Computed values

crystal & symmetry & functional & remark & ΔE$_f$ [eV atom⁻¹] \\
\hline
Hf$_2$SnSe$_6$ & C2/m, No. 12 & DFT-HSE06 & doubtful: it includes the strain energy of another functional's geometry & -1.12 \\